DFT results

ordered Ba$_{0.5}$Sr$_{0.25}$Ca$_{0.25}$ in P4mm, Cs$_{\mathrm{Ba}}$ center (next to 8 Ba, 4 Ca and 2 Sr), substituted fraction x = 1/16 by GGA-PBEsol => substitution energy 0.67 eV
scandium indium sulfide ScInS$_2$ in P6$_3$/mmc by HSE => calculated minimum direct energy gap 2.242 eV, hole eff. mass (directional harmonic avg.) 0.292 mₑ
strontium calcium germanide SrCaGe in P4/nmm by SevenNet-l3i5 (machine-learned potential) => elastic constant C$_{44}$ 9.05 GPa, Poisson's ratio (Voigt–Reuss–Hill average) 0.327, longitudinal acoustic velocity (polycrystalline average) 3.712 km s⁻¹, S-wave velocity of the polycrystalline material 1.881 km s⁻¹, Debye temperature from elastic constants 197.2 K
Hf5ZrC3N3 in P3m1, neutral Hf vacancy (site 5 of 5), 36-atom cell by GGA-PBEsol => density of electronic states g(E) within roughly 0.4 eV on either side of the Fermi level 0.165 states/eV per atom
ordered In$_{0.125}$Ga$_{0.5}$Al$_{0.375}$N in Pm by DD-RSH-CAM => calculated widest DOS gap near the Fermi level E$_F$ 3.812 eV, calculated gap between the highest occupied and lowest unoccupied levels 3.812 eV
intermetallic Hf$_2$AgCu in P4mm, (1 1 0) facet, thickness t = 14.1 Å by MACE-MPA-0 (machine-learned potential) => γ$_{surf}$ 1.56 J/m^2
intermetallic Au$_2$Cu$_4$Sn$_3$Bi$_3$ in P3m1, Pt$_{\mathrm{Au}}$ center (next to 6 Bi and 2 Cu), substituted fraction x = 1/6 by PET-MAD-S 1.6 (machine-learned potential) => substitution energy -0.74 eV
In8Ga4Sb9P3 in Fmm2 by HSE => hole eff. mass (directional harmonic avg.) 0.076 mₑ